Computed values

CSe2 (Pbcn, orthorhombic)
functional: rev-vdW-DF2
remark: doubtful
harmonic mean of the directional hole effective masses: 0.742 m_e

Pd2AuTl (P4/mmm)
functional: PET-MAD-S 1.6 (machine-learned potential)
energy relative to the ordered Fm-3m structure: 71.96 meV atom⁻¹

BaRhCoSn2 (P4/nmm)
functional: PBEsol
remark: doubtful
density of states N(E) averaged over approximately E_F ± 0.2 eV: 0.789 states/eV per atom

2H-CuAlO2 (P63/mmc), +0.5% biaxial strain in the (10-10) plane
functional: LDA
computed band-gap energy: 1.90 eV

D024 TiPt3 (P63/mmc), +2% biaxial strain in the (0001) plane, other dimensions held
functional: MEAM (force field)
strain energy per atom: 20.14 meV atom⁻¹
⟨σ_∥⟩ (tension positive): 9.915 GPa

Ir3CoLa2B4C2 (P42/nnm, tetragonal)
functional: BEEF-vdW
remark: doubtful: it includes the strain energy of another functional's geometry
ΔH_f: -0.53 eV atom⁻¹

MgSc2Fe (P4/mmm)
functional: HSE06
volume: 19.2 Å^3/atom

C14H24N2NiO15P4 (C2/c, monoclinic)
functional: rVV10
computed band-gap energy: 2.16 eV

Al3Ga2B3As8 (P-6m2, hexagonal)
functional: r2SCAN+D3(BJ)
reflectance R at λ = 589 nm: 28.11 %
real part of the complex refractive index at 589 nm: 2.171
imaginary part of the refractive index at 589 nm: 1.423
real part of the complex refractive index at 193 nm: 1.522
imaginary part of the refractive index at 193 nm: 2.263

ScBaO6I (P312, trigonal)
functional: HSE06
remark: doubtful: it includes the strain energy of another functional's geometry
ΔH_f: -2.04 eV atom⁻¹

Sr2TeI2 (R-3m)
functional: mBJ
computed band-gap energy: 3.57 eV

FeCuGe (Cmcm)
functional: SevenNet-0 (machine-learned potential)
maximum zone-centre phonon frequency ω_max of the modelled cell: 209.9 cm^-1

ordered Ta0.25Nb0.75As0.5Sb0.5 (Cm, monoclinic)
functional: PET-MAD-S 1.6 (machine-learned potential)
remark: without LO-TO splitting
top zone-centre optical mode: 266 cm^-1

ordered CaNiSi0.75Ge0.25 (R3, rhombohedral), +4.5% biaxial strain in the (0001) plane
functional: r²SCAN
volume: 20.1 Å^3/atom

C6H5NO3 (P21/m, monoclinic)
functional: LDA
electron effective mass: 2.65 m_e

BiSnCu (R-3m, rhombohedral), at 6 GPa
functional: PBEsol
volume: 22.0 Å^3/atom